DFT results

At the HSE06 hybrid DFT level, Al2SbAs (Pmn21) shows a computed band gap of 1.4 eV.
At the r2SCAN meta-GGA level, the (110) surface of ScTiAl4 (F-43m) shows a γ$_{surf}$ of 1.5 J m⁻².
At the RPA, on RPBE's structures level, Ti$_2$ReNi$_2$Ga(11$\bar{2}$0) (P$\bar{3}$m1) (sites: 2) shows a CO adsorption energy (RPA) of -1.63 eV.
At the r2SCAN meta-GGA level, the (001) surface of Mg2Co2SnGe (P4/nmm) (slab: large) shows an energy of carbon adsorption with the regularized-restored SCAN (r²SCAN) functional of 3.90 eV, a CH$_3$ adsorption energy (r2SCAN) of 0.93 eV and a r2SCAN adsorption energy of C relative to that of CH$_3$ of 2.97 eV.
According to r²SCAN+rVV10, CsRu$_2$Au$_2$Ga$_4$ (I4/mmm) has a D$_{calc}$ of 9.01 g/cm³, an energy relative to competing phases of 209 meV per atom, a cohesive energy (E$_{coh}$) of 3.94 eV per atom and an electronic density of states at the Fermi level N(E$_F$) of 0.48 per eV per atom.
According to r²SCAN+U, vanadium monoxide (Pmmn) has a FM stabilisation energy against the most favourable competing order of -329 meV per magnetic atom.
At the r²SCAN+rVV10 level, VTc$_2$Ge(110) (Fm$\bar{3}$m) shows a γ$_{surf}$ of 2.8 J m⁻².
According to r2SCAN meta-GGA, Nb$_4$Ti$_4$Sc$_2$NaN$_{11}$ (P$\bar{3}$m1) has a formation energy from the elements of -1.6 eV per atom.